Computed values

Be₂Cl₆Mg (space group C2) by r2SCAN+rVV10 -> energy above the lowest-energy combination of other phases 48 meV/atom
Ca₂O₅W (space group C2/c) by r2SCAN -> energy above the lowest-energy combination of other phases 42 meV/atom